{"formula": "(010) ScNi₆Zn₆ surface", "sg": "Immm, No. 71", "case": "without spin polarization", "xc": "r²SCAN", "surface energy [J/m2]": 1.52}
{"formula": "(0001) La₃BiO₆ surface", "sg": "R-3, No. 148", "xc": "r²SCAN", "remark": "may be polar", "surface energy [J/m2]": 0.80}
{"formula": "(100) Ce₂NiRu surface", "sg": "P2₁/c, No. 14", "case": "without spin polarization", "xc": "r²SCAN", "surface energy [J/m2]": 1.00}
{"formula": "(10-11) LiSrP surface", "sg": "P6₃/mmc, No. 194", "xc": "r²SCAN", "remark": "may be polar", "surface energy [J/m2]": 1.04}